Computed values

| formula | system | functional | remark | result |
|---|---|---|---|---|
| hydroxylated (-111) surface of monoclinic ZrO2 with 4.5 bridging OH groups per nm² | C atom (in C6H5S; bonded to 2 C and S) of reacted PhSH (split into C6H5S (on Zr) and H (on O)), coverage 0.75 per nm² | PBEsol ΔSCF on r2SCAN+rVV10 geometries | not checked against measurements; other products may be lower | core-level C 1s binding-energy shift (relative to C bonded to 2 C and S in gaseous PhSH) -1.65 eV |
| hydroxylated α-cristobalite SiO2(101) (single silanols, 4.9 OH/nm²) | C atom (in CH3; bonded to 3 H, and to O of the surface) of reacted CH2 (turned into CH3 (with H from the slab, on O)), coverage 0.61 per nm² | r2SCAN ΔSCF on r2SCAN+rVV10 geometries | not checked against measurements; other products may be lower | C 1s BE shift from C with 4 bonded H neighbors in CH4 vapor 1.54 eV; C 1s binding-energy shift excluding final-state relaxation, relative to C coordinated to 4 H in gaseous CH4 2.56 eV; electronic relaxation part of the carbon 1s XPS shift, referenced to C attached to 4 H in CH4 vapour -1.02 eV |
| bare NiSi (010) substrate (Pnma axes, b < a, c) | C atom (bonded to H and C, and to Si of the surface; one of 2 alike) of intact adsorbed C2H2, coverage 0.89 per nm² | RPBE ΔSCF on r2SCAN+rVV10 geometries | not checked against measurements; the thin slab distorts; the surface is metastable, as it has a lower form | ΔEB(C 1s) relative to C2H2(g) (C bound to H and C) after adding Φ of the adsorbate-free surface -3.55 eV |
| Mo(110), with half a layer of O in threefold hollows (2×1) | C atom (in C2H5; bonded to 2 H and C, and to 2 Mo of the surface) of reacted GaEt3 (split into C4H10Ga (on O) and C2H5 (on Mo)), coverage 0.89 per nm² | r2SCAN ΔSCF on r2SCAN+rVV10 geometries | not checked against measurements; other products may be lower | core-level C 1s binding-energy shift (relative to C bonded to 2 H, C and Ga in gaseous GaEt3, after adding the adsorbate-free surface's work function) -0.82 eV; initial-state part of the C 1s shift (relative to C bonded to 2 H, C and Ga in gaseous GaEt3, after adding the adsorbate-free surface's work function) 1.86 eV; final-state (screening) part of the C 1s shift (relative to C bonded to 2 H, C and Ga in gaseous GaEt3, after adding the adsorbate-free surface's work function) -2.68 eV |